First-principles data

| compound | space group | system | method | result |
|---|---|---|---|---|
| orthorhombic Tl2H2I3Br | Fmm2 | biaxial ε_∥ = -1%, (001) plane | PBEsol | strain energy 0.592 meV atom⁻¹; avg. in-plane stress (+ = tension) -0.316 GPa |
| tetragonal In2Au4AsBi | I4/mmm | - | PBEsol | computed band-gap energy 0.00 eV |
| orthorhombic Ir2RhAl3 | Cmmm | - | PBEsol | incompressibility 235 GPa |
| orthorhombic ordered Rb0.5Na0.5HI2 | I222 | - | PBEsol | harmonic average of the effective mass of holes over crystal directions 0.735 m0; Hill shear modulus 3.83 GPa; Hill Young's modulus E_H 10.07 GPa; Poisson's ratio from the Hill-averaged bulk and shear moduli 0.315; longitudinal sound speed in the polycrystalline material 1.951 km s⁻¹ |